{"formula": "interstitial Au in amorphous Zr61Ni39", "case": "relaxed from the largest voids, site-averaged", "xc": "r2SCAN meta-GGA", "remark": "not checked against measurements; a learned potential made the glass", "solution energy referenced to bulk Au [eV]": -0.80, "transition-state solution energy for the easiest hop, relative to bulk gold [eV]": 0.09}
{"formula": "Y-doped ferroelectric ZrO2 (Pca21, 6.25% cation substitution, 1.56% of O sites vacant for charge compensation) with dopants filling adjacent (001) cation planes one after another", "case": "unstressed Zr30Y2O63 supercell, single-domain, long axis labelled 1, positive 3 along the polarization relative to the fluorite parent phase", "xc": "r2SCAN meta-GGA", "remark": "not checked against measurements", "piezoelectric stress constant e33 [C/m²]": -0.65, "piezoelectric stress constant e31 [C/m²]": -0.93, "piezoelectric stress constant e32 [C/m²]": -1.73, "piezoelectric stress constant e15 [C/m²]": -0.12, "piezoelectric stress constant e24 [C/m²]": 0.99}
{"formula": "the gas-phase reaction TeHPh → Te + C6H6", "xc": "CCSD(T)//PBE0-D3(BJ)", "remark": "not checked against measurements; spin-orbit coupling is treated only roughly", "reaction enthalpy ΔH_r at T = 298 K [kJ/mol]": 70.0}
{"formula": "SF4 on an unpassivated Si(100) wafer surface, p(2×2) with buckled dimers", "case": "coverage 0.85 per nm², reacted: split into SF (on Si) and 3 × F (on Si), 3 S-F bonds opened", "xc": "r2SCAN+rVV10", "remark": "this method missed its lab check; other products may be lower", "energy of reactive adsorption from the gas phase, negative for exothermic adsorption [eV]": -8.70}
{"formula": "gaseous HOI⁻", "case": "doublet, anion of: hypoiodous acid", "xc": "ωB97X-D3(BJ)", "Hirshfeld charge of the oxygen atom [e]": -0.48, "Hirshfeld charge of the hydrogen atom [e]": 0.07, "Hirshfeld charge of the iodine atom [e]": -0.60, "Hirshfeld spin population on the O atom": 0.53, "Hirshfeld spin population on the H atom": 0.02, "Hirshfeld spin population on the I atom": 0.46}
{"formula": "amorphous indium-gallium oxide (1:1 In:Ga)", "case": "O atom (bonded to 2 In and 1 Ga; 2.90 Å from the defect) at an O vacancy holding one H (charge -1; as H on metal; the missing O was bonded to 2 In and 1 Ga; nearest metals In at 1.8 Å, In at 2.1 Å, Ga at 2.1 Å, In at 3.7 Å and Ga at 3.7 Å)", "xc": "LAK on r2SCAN geometries", "remark": "such values missed their lab check; a learned potential made the glass; metals trap two of the electrons, and in HSE06 such forms are almost never as stable as charge +1", "¹⁷O quadrupolar coupling constant C_Q [MHz]": 5.17}
{"formula": "alpha-Al2O3", "case": "Se_O, net spin moment: 0 μB for charge +2, 1 μB for charge +1", "xc": "HISS", "remark": "one charge is never the lowest (negative U); a lower electronic state was found; one vibration describes it poorly; such barriers missed their lab check, and real ones can be far lower", "E_b (Marcus), electron capture, q = +2 [eV]": 1.25, "ΔE_b for hole capture, q = +1 (classical, from potential energy curves along the configuration coordinate) [eV]": 0.09, "activation barrier for capture of a hole at charge +1, Marcus model [eV]": 0.01}
{"formula": "wurtzite GaN", "case": "(As_N + V_N) complex, charge 0, spin 1/2, about Cs symmetry, nucleus: Ga with 4 N at 1.94 to 1.95 Å, 3.2 Å from the atom with the most spin, mean of 2 alike", "xc": "r2SCAN on HSE06 geometries", "remark": "the isotropic part lacks core polarization; in a test radical the isotropic part was over 25% off the all-electron value", "A_iso(⁶⁹Ga) [MHz]": 48.8, "dipolar hyperfine coupling T(⁶⁹Ga) (A∥ = A_iso + 2T) [MHz]": 2.32}
{"formula": "α-cristobalite SiO2(101) with 4.9 single silanols per nm²", "case": "band of the O-H stretch of OH bonded to Hf (the 3rd highest in wavenumber of 3 such; one mode per cell) at the reacting site before the step Hf-O-H* + SiCl4 → Hf-O-SiCl3* + HCl (earlier: HfCl4 binds at O-H and loses Cl as HCl, then H2O replaces the grafted group's Cl with OH, releasing HCl (three times)), 1.6 nm² cell", "xc": "rev-vdW-DF2", "remark": "such values missed their lab check in r2SCAN+rVV10", "harm. freq. [cm-1]": 3683}
{"formula": "gas-phase ion-pair formation e⁻ + GeMe3Cl → GeMe3⁺ + Cl⁻ + e⁻", "xc": "CCSD(T)//ωB97X-D3(BJ)", "remark": "not checked against measurements", "minimum energy thermochemically required for the reaction at 0 K [eV]": 7.31}
{"formula": "hydroxylated rutile SnO2(110), with 4.7 terminal OH and 4.7 bridging OH per nm²", "case": "reaction O-H* + SiMe3(NMe2) → O-SiMe3* + HNMe2 (first ligand exchange), 1.29 nm² cell", "xc": "r2SCAN+rVV10", "remark": "not checked against measurements; sensitive to the slab's thickness", "adsorption energy before reaction (negative if bound) [eV]": -0.79, "overall reaction energy, from separated reactants to separated products [eV]": -0.80, "reaction energy to the adsorbed product state, referenced to the separated reactants, before desorption [eV]": -0.93, "ΔE_des of the gaseous product [eV]": 0.13}
{"formula": "CH3N(C)CH3 on the (0001) surface of cobalt", "xc": "RPBE//rev-vdW-DF2", "remark": "the same calculation in rev-vdW-DF2 missed its lab check", "formation energy relative to CH4(g), NH3(g) and H2(g) [eV]": 3.75}
{"formula": "thermal ALD of Rh on Rh(111) from Rh(EtCp)(CO)2, then chd", "case": "doses: 10 Pa for 2 s then 100 Pa for 10 s, with 5 s purges, chd: 1,3-cyclohexadiene", "xc": "a mean-field microkinetic model on r2SCAN+rVV10//rev-vdW-DF2 (worse than guessing on published processes)", "remark": "this model missed its lab check; the model has no sink for the precursor's carbon, so any that stays limits growth; the slab's lower magnetic state isn't used; no growth of Rh, with solid C favoured; that may be false, as this functional puts deposition too far uphill; not yet steady", "net growth per cycle of rhodium at a deposition temperature of 100 °C [atoms/nm²]": 0.016}
{"formula": "one Kr atom on free-standing monolayer h-BN with a four-atom hole (one N and its three neighbours) whose 6 rim atoms are replaced by O", "case": "at the transition state for permeation", "xc": "r2SCAN+rVV10", "max. harmonic vib. freq. of the guest (frozen host) [cm-1]": 190, "guest harmonic frequency ω (mode 2 in descending order, sheet held rigid) [cm-1]": 182}
{"formula": "the reaction CHOH* → CH* + OH* on Ir(111)", "xc": "harmonic transition-state theory on RPBE//rev-vdW-DF2", "log10 of the forward rate constant in s⁻¹ at 200 °C": 4.5, "log10 of the forward rate constant in s⁻¹ at 300 °C": 5.9, "log10 of the forward rate constant in s⁻¹ at 400 °C": 6.8, "log10 k_b (s⁻¹ per site, unit coverages) at 300 °C": 5.7}
{"formula": "Mo(110) (clean surface)", "case": "reaction Zr(NMe2)4 → C8H23N4Zr* + H* (by C-H scission; Zr(NMe2)4 = tetrakis(dimethylamido)zirconium), 1.12 nm² of surface per supercell", "xc": "r2SCAN+rVV10", "remark": "this method missed its lab check on barriers; crowded by its periodic images", "surface reaction barrier starting from the adsorbed state [eV]": 0.46, "transition-state level, with the zero of energy at the separated reactants [eV]": -3.41}
{"formula": "gaseous CF3CHF", "case": "name: 1,2,2,2-tetrafluoroethyl radical", "xc": "ωB97X-D3(BJ)", "r_min(C–F bond) [angstrom]": 1.326, "maximum bond length d_max(C–F) [angstrom]": 1.350, "C–C interatomic distance [angstrom]": 1.492, "C-H bond distance [angstrom]": 1.083}
{"formula": "loss of one H atom from adsorbed W(CH3) to the surface, forming W(CH2)* and H*, on Si-terminated WSi2(112) in the tetragonal phase", "xc": "harmonic transition-state theory on rev-vdW-DF2", "remark": "this method missed its lab check on barriers; the barrier may be too low, as DFT didn't follow the whole path", "log10 of the forward rate constant in s⁻¹ at 200 °C": 4.7, "log10 of the forward rate constant in s⁻¹ at 300 °C": 5.9, "log10 of the forward rate constant in s⁻¹ at 400 °C": 6.8, "log10 k_b (s⁻¹ per site, unit coverages) at 300 °C": 6.6}
{"formula": "Ru(0001) (clean surface)", "case": "reaction Hf(NMe2)4 → C8H23HfN4* + H* (by C-H scission; Hf(NMe2)4 = tetrakis(dimethylamido)hafnium) at a full inhibitor layer of methanesulfonic acid (bound by MeSO3H → CH3SO3* + ½ H2; 5.7 per nm²), 1.57 nm² of surface per supercell", "xc": "r2SCAN+rVV10", "remark": "not checked against measurements; an inhibitor lifts off the surface, over an unknown barrier; includes a rearrangement of the surface; the inhibitors move aside, over an unknown barrier", "transition-state level, with the zero of energy at the separated reactants [eV]": 0.21, "surface reaction barrier starting from the adsorbed state [eV]": 0.92, "increase in TS energy caused by the inhibitor, relative to the uninhibited surface, each at its best site [eV]": 3.79}
{"formula": "Pd5B2", "sg": "C2/c", "case": "r2SCAN structure, axes b < c < a", "xc": "r2SCAN with spin–orbit coupling", "resistivity times electron mean free path (same λ for all states, from the directional mean of the conductivity) [×10⁻¹⁶ Ω m²]": 15.5}
{"formula": "clean Si(001)-2×1", "case": "reaction Si3H8(g) → SiH(SiH3)2* + H* (dissociative adsorption) at neighbouring atoms of two dimers in one row (bare Ge and bare Ge), 2.36 nm² cell", "xc": "HSE06-D3(BJ)//r2SCAN+rVV10", "remark": "not checked against measurements; a state with two lone dangling bonds may have a lower, spin-polarized form", "reaction energy ΔE, separated reactants → product [eV]": -2.12}
{"formula": "gas-phase reaction SrBr2 → SrBr + Br", "xc": "ωB97M(2)//PBE0-D3(BJ)", "remark": "not checked against measurements", "bond dissociation enthalpy at 298 K [kJ/mol]": 409.0}
{"formula": "gas-phase dissociative ionization e⁻ + HiPr-amd → (CH3)2CHNC(CH3)NH + iPr⁺ + 2 e⁻", "case": "parent molecule: N,N'-diisopropylacetamidine", "xc": "PBE0-D3(BJ)//ωB97X-D3(BJ)", "minimum energy thermochemically required for the reaction at 0 K [eV]": 10.63}
{"formula": "TiN(111) with a full layer of O in place of the next N layer, with adsorbed OH", "case": "intact molecule, surface coverage 1.08 nm^-2", "xc": "r2SCAN+rVV10", "remark": "an idealized termination; a bond of the surface opens", "total Bader charge summed over the adsorbate atoms, net of nuclear charge [e]": -0.53, "work function change upon adsorption [eV]": -0.78, "absolute value of the Hirshfeld magnetic moment on the adsorbate [μ_B]": 0.00}
{"formula": "interstitial O in amorphous In-Ga oxide (In:Ga = 2:1)", "case": "charge -1, with O bonded to In at 2.08 Å, In at 2.15 Å, In at 2.25 Å", "xc": "r2SCAN meta-GGA", "remark": "a learned potential made the glass; a lower form of another sort isn't counted; the holes would rather be in the valence band", "q_Bader of that O [e]": -1.11}
{"formula": "the aqueous half-reaction [Fe(C6H5O7)(H2O)3] + e⁻ ⇌ [Fe(C6H5O7)(H2O)3]⁻", "case": "ligand, in any protonation state: citrate", "xc": "ωB97M-V/SMD//B3LYP-D4 with no outer waters and a literature proton hydration energy", "remark": "this method missed its lab check; the method's mean absolute error on like measurements is 0.49 V", "standard reduction potential on the SHE scale [V]": 0.77}
{"formula": "pristine NiAl (110) facet", "case": "surface Al atom (bonded to 6 Ni and 2 Al, and to 2 F and N of the adsorbate; 0.4 Å above the adsorbate-free surface's top heavy atom) beside reacted NF3 (split into N (on Al and Ni) and 3 × F (on Al)), adsorbate coverage of 1.08 per nm²", "xc": "RPBE ΔSCF on r2SCAN+rVV10 geometries", "remark": "its lab check passed, but had no case like this; its calibration, in a metal, may not carry over; other products may be lower", "aluminum 2p3/2 electron binding energy below the Fermi level after calibration against a single experimental peak [eV]": 74.03}
{"formula": "W", "sg": "Im-3m", "case": "Zn on W's site at the coherent twin boundary on (112)", "xc": "r2SCAN meta-GGA", "Bader charge of Zn at the site nearest the fault plane [e]": 0.00, "nearest-neighbor distance of Zn on the site nearest the fault plane [angstrom]": 2.754, "net atomic charge of Zn from Bader analysis, far from the fault [e]": 0.01, "distance between Zn and its closest neighboring atom, far from the fault [angstrom]": 2.766, "defect relaxation volume away from the fault, in the bulk-like region [Å^3]": -1.7}
{"formula": "gas-phase reaction CoCp(C2H4)(CO) → CoCp(CO) + C2H4", "xc": "ωB97M-V//PBE0-D3(BJ) in PySCF", "remark": "this method missed its lab check; unsure, as CCSD(T) disagrees", "bond dissociation enthalpy at 298 K [kJ/mol]": 74.9}
{"formula": "free-standing (001) slab of tetragonal (P42/nmc) ZrO2 with 6 cation layers", "case": "indexing cell 3.6 Å × 3.6 Å × 5.2 Å, H2O uptake of 3 per 26 Å² per side", "xc": "one-shot HSE06 on r2SCAN+rVV10 orbitals and geometries", "remark": "the same calculation in r2SCAN+rVV10 missed its lab check; the film left that phase as it relaxed, and what it became depends on the search", "ΔE_ads per H2O vs. the bare slab (exothermic if negative) [eV]": -0.912}
{"formula": "ScAl", "sg": "Pm-3m", "case": "Al vacancy", "xc": "PBEsol + dilute-defect thermodynamics with r2SCAN vibrations", "remark": "the same calculation in r2SCAN missed its lab check on diffusion in compounds", "log10 of the equilibrium defect concentration per lattice site at 400 °C in the stoichiometric crystal": -8.0, "log₁₀ of the thermal-equilibrium defect concentration per lattice site at 400 °C for an 0.2 at.% Al excess": -9.7, "log₁₀ of the thermal-equilibrium defect concentration per lattice site at 400 °C for an 0.2 at.% Sc excess": -6.2}
{"formula": "hydroxylated anatase TiO2(001), with 4.7 terminal OH per nm²", "case": "etch step HF(g) → F (on 1 Ti) + H (on 1 O) (HF splitting its H-F bond, starting over Ti and O), periodic surface cell, 1.28 nm² in area", "xc": "ωB97M-V//r2SCAN+rVV10", "remark": "not checked against measurements", "adsorption energy before reaction (negative if bound) [eV]": -0.33, "ΔE_rxn (separated reactants → product) [eV]": -0.58}